{"compound": "Si dangling bond (Si₂O back-bonds) near the interface of SiO2 with Si0.75Ge0.25(001) strained to the Si lattice", "system": "0.7 Å into the Si0.75Ge0.25 from interface 2, total charge 0, reaction: Si• + H2O → Si-OH + H", "method": "DFT-HSE06", "remark": "one path at one site in one model; the released atom ends up bonded, not free; an end point may not be fully relaxed; not checked against measurements", "formation energy of the final state from the neutral dangling bond and gas-phase H2O [eV]": 0.09}
{"compound": "a Si dangling bond (backed by two Si and one O) near the interface of Al2O3 on Si(001)", "system": "0.6 Å into the Si from interface 1, the upper (001) face of Si against Al2O3, total charge 0, reaction: Si• + H2O → Si-OH + H", "method": "DFT-r2SCAN", "remark": "one path at one site in one model; the released atom ends up bonded, not free; an end point may not be fully relaxed; not checked against measurements", "formation energy of the final state from the neutral dangling bond and gas-phase H2O [eV]": -0.69}
{"compound": "As_2O≡Ga• centre near the interface of Al2O3 on cation-terminated In0.5Ga0.5As(001)", "system": "0.5 Å into the In0.5Ga0.5As from interface 2, the lower cation-terminated (001) face of In0.5Ga0.5As against Al2O3, total charge 0, reaction: Ga• + H2O → Ga-OH + H", "method": "HISS", "remark": "one path at one site in one model; the released atom ends up bonded, not free; the products have a lower arrangement; not checked against measurements", "formation energy of the final state from the neutral dangling bond and gas-phase H2O [eV]": 0.28}
{"compound": "Si dangling bond (backed by two O and one Ge) near the interface of SiO2 on Ge(001)", "system": "1.1 Å into the amorphous SiO2 from interface 2, total charge 0, reaction: Si• + H2O → Si-OH + H", "method": "HISS", "remark": "one path at one site in one model; the bonds that change differ from those named; the released atom ends up bonded, not free; an end point may not be fully relaxed; the path dips below its end; not checked against measurements", "formation energy of the final state from the neutral dangling bond and gas-phase H2O [eV]": -0.61}